First-principles data

## CH2C(O)CHC(CH)O(ads) on O-precovered Rh(111) with an O areal density of 6.0 × 10^14 cm⁻², 1.01 nm² of surface per periodic cell
rev-vdW-DF2 results
Bader charge on the adsorbate (net): -0.49 e
change in work function due to adsorption: 0.10 eV
largest harmonic frequency of the adsorbed species: 3090 cm⁻¹

## CH3 on Ru(0001) in the presence of 6.9 nm⁻² of preadsorbed CH3, 1.02 nm² of surface per periodic cell
rev-vdW-DF2 results
Bader charge on the adsorbate (net): -0.29 e
change in work function due to adsorption: 0.26 eV
largest harmonic frequency of the adsorbed species: 2822 cm⁻¹

## N2O adsorbed on θ-TaN(0001) terminated by a complete layer of NH at the sites of the next N, adsorbed as the whole molecule, 1.12 per square nanometre
r²SCAN+rVV10 results
remark: an idealized termination; at best metastable, as a reacted form is lower in r2SCAN+rVV10
Bader charge on the adsorbate (net, positive for electron loss): -0.02 e
adsorbate-induced work function change: 0.00 eV

## atomic F adsorbed on chlorinated rutile TiO2(110), with 2.6 terminal Cl and 2.6 bridging Cl per nm², adsorbate surface density 0.87 × 10¹⁸ m⁻²
r²SCAN+rVV10 results
remark: a bond of the surface opens
Bader charge on the adsorbate (net, positive for electron loss): -0.71 e
vacuum-level change caused by the adsorbate: 0.00 eV
absolute value of the Hirshfeld magnetic moment on the adsorbate: 0.00 μB

## CCHCHCCHCC adsorbate on Mo(110)
rev-vdW-DF2 results
Bader charge on the adsorbate (net): -2.70 e
work function change upon adsorption at one adsorbate per 1.12 nm²: -0.31 eV
largest harmonic frequency of the adsorbed species: 3023 cm⁻¹

## RuCpEt(CO)2 adsorbed on amorphous SiO2 with 2.1 OSiMe3 and 2.1 OH per nm², adsorbed as the whole molecule, 0.69 per square nanometre
r²SCAN+rVV10 results
remark: one small patch, and a learned potential made the glass; the surface is metastable, as it has a lower form
Bader charge on the adsorbate (net, positive for electron loss): -0.01 e
vacuum-level change caused by the adsorbate: 0.06 eV

## SbEt3 adsorbed on hydroxylated α-Al2O3(0001), with 15.3 bridging OH per nm², coverage 0.73 per nm², intact
r²SCAN+rVV10 results
Bader charge on the adsorbate (net, positive for electron loss): 0.04 e
vacuum-level change caused by the adsorbate: -0.10 eV

## CF3C(O)CCO adsorbate on Ir(211)
rev-vdW-DF2 results
Bader charge on the adsorbate (net): -0.76 e
work function change upon adsorption at one adsorbate per 1.09 nm²: 0.19 eV
largest harmonic frequency of the adsorbed species: 1476 cm⁻¹

## SnF4 on unpassivated, bare Cu(111), adsorbed as the whole molecule, 1.14 per square nanometre
r²SCAN+rVV10 results
remark: partly dissociated, with a bond stretched by over 18%
Bader charge on the adsorbate (net, positive for electron loss): -1.50 e
adsorbate-induced work function change: -0.23 eV

## SiH(NMe2)3 adsorbed on bare RuAl(110), adsorbed as the whole molecule, 1.00 per square nanometre
r²SCAN+rVV10 results
remark: at best metastable, as a reacted form is lower in r2SCAN+rVV10
Bader charge on the adsorbate (net, positive for electron loss): 0.02 e
adsorbate-induced work function change: -1.81 eV

## thiophene adsorbed on bare Ge(100), with buckled dimers (p(2×2)), adsorbed as the whole molecule, 0.78 per square nanometre
r²SCAN+rVV10 results
Bader charge on the adsorbate (net, positive for electron loss): -0.56 e
vacuum-level change caused by the adsorbate: -0.29 eV

## Hf(NMe2)4 adsorbed on amorphous Si3N4 with 4.3 NH2 and 4.3 NH per nm², adsorbed as the whole molecule, 0.86 per square nanometre
r²SCAN+rVV10 results
remark: one small patch, and a learned potential made the glass; the surface is metastable, as it has a lower form; a bond of the surface opens
Bader charge on the adsorbate (net, positive for electron loss): -0.05 e
vacuum-level change caused by the adsorbate: -0.18 eV